Computed values

1. interstitial molecular O₂ in amorphous gallium zinc oxide (Ga:Zn = 2:1), E_F at the CBM, relative to O₂ gas: HSE (remark: a learned potential made the glass; not checked against measurements, and a related check on crystals missed; without dispersion) standard deviation among sites neighboring voids of the formation energy of the defect with charge 0 0.35 eV, standard deviation among sites neighboring voids of the formation energy of the defect with charge -1 0.32 eV, standard deviation among sites neighboring voids of the formation energy of the defect with charge -2 0.49 eV
2. one added water molecule (whole or as two hydroxyls) in amorphous Ga2O3, Fermi level at the conduction band minimum, against water vapour: HSE (remark: a learned potential made the glass; not checked against measurements, and a related check on crystals missed; without dispersion) site-to-site standard deviation of the formation energy at void-adjacent sites for the dissociated form (two OH), q = 0 0.52 eV, site-to-site scatter (1σ) of the formation energy next to voids, q = 0, molecular 0.43 eV